Simulation summary

dissociation of BH2OCH(CH2N(CH3)2)(CH3)* into BHOCH(CH2N(CH3)2)(CH3)* and H* on Ni(111) | harmonic transition-state theory on rev-vdW-DF2 (remark: this method missed its lab check on barriers; a lower, chelated state may have been missed) | log10 of the forward rate coefficient in s⁻¹ at 200 °C 13.0 | log10 of the forward rate coefficient in s⁻¹ at 300 °C 13.1 | log10 of the forward rate coefficient in s⁻¹ at 400 °C 13.1
reaction Ir(C2H4)2(acac)* → Ir(C2H4)(acac)* + C2H4* on Ir(211) precovered with 2.2 Si per nm², 1.82 nm² cell, acac: acetylacetonate | harmonic transition-state theory on optB88-vdW//rev-vdW-DF2 (remark: the same calculation in rev-vdW-DF2 missed its lab check on clean surfaces' barriers; an adsorbed state may be short-lived; only an estimate, as no saddle converged; may be too fast, as any rise to the separated fragments isn't counted) | log10 of the forward rate coefficient in s⁻¹ at 200 °C 6.2 | log10 of the forward rate coefficient in s⁻¹ at 300 °C 7.3 | log10 of the forward rate coefficient in s⁻¹ at 400 °C 8.1